DFT results

Crystal & Space group & Method & Result & expt. \\
\hline
BaCuScSe$_{3}$ & Cmcm & DFT-r2SCAN & theoretical density 5.53 g cm⁻³; decomposition energy ΔE$_{d}$ (compound minus competing phases) -56 meV per atom; atomization energy per atom 4.66 eV/atom & - \\
BaNiO2 & I-42d & r2SCAN+U & theoretical density 6.16 g cm⁻³ & - \\
Y$_{7}$Mg$_{22}$ & R3m & DFT-r2SCAN & theoretical density 2.61 g cm⁻³; atomization energy per atom 2.33 eV/atom; D(E$_{F}$) 0.696 per eV per atom & - \\
B1 calcium sulfide & - & DFT-r2SCAN & theoretical density 2.60 g cm⁻³; decomposition energy ΔE$_{d}$ (compound minus competing phases) -399 meV per atom; atomization energy per atom 4.98 eV/atom & density 2.58 g/cm³ (oldhamite, specific gravity), cohesive energy 222 kcal/mol, or 4.81 eV per atom \\
Pr$_{7}$O$_{8}$Te$_{2}$ & I4mm & r2SCAN+rVV10 & theoretical density 6.13 g cm⁻³; decomposition energy ΔE$_{d}$ (compound minus competing phases) 111 meV per atom; D(E$_{F}$) 0.14 per eV per atom & - \\
half-Heusler ErNiSb & F-43m & r2SCAN+rVV10 & theoretical density 9.50 g cm⁻³; decomposition energy ΔE$_{d}$ (compound minus competing phases) -131 meV per atom & - \\
yttrium niobate & I4$_{1}$/amd & DFT-r2SCAN & theoretical density 4.67 g cm⁻³; decomposition energy ΔE$_{d}$ (compound minus competing phases) 121 meV per atom; atomization energy per atom 6.99 eV/atom & YNbO4 (β-fergusonite, C2/c): density 5.57 g/cm³ (calculated from cell) \\
Pt$_{2}$B & P$\bar{3}$m1 & DFT-r2SCAN & theoretical density 16.85 g cm⁻³; atomization energy per atom 6.04 eV/atom; D(E$_{F}$) 0.296 per eV per atom & - \\
ditantalum silicide & I4/mcm & DFT-r2SCAN & theoretical density 13.48 g cm⁻³; atomization energy per atom 7.47 eV/atom; D(E$_{F}$) 0.474 per eV per atom & density 13.56 g/cm³ (Al2Cu type) \\
PbS2 & I4/mcm & rev-vdW-DF2 & theoretical density 6.34 g cm⁻³; decomposition energy ΔE$_{d}$ (compound minus competing phases) 22 meV per atom & - \\
Mo$_{2}$PS$_{2}$ & P6$_{3}$/mmc & DFT-r2SCAN & theoretical density 5.49 g cm⁻³; decomposition energy ΔE$_{d}$ (compound minus competing phases) 37 meV per atom; atomization energy per atom 4.94 eV/atom; D(E$_{F}$) 0.13 per eV per atom & - \\
KIr$_{2}$P$_{2}$F & I4/mmm & DFT-r2SCAN & theoretical density 6.04 g cm⁻³; decomposition energy ΔE$_{d}$ (compound minus competing phases) 244 meV per atom; atomization energy per atom 4.96 eV/atom; D(E$_{F}$) 0.16 per eV per atom & - \\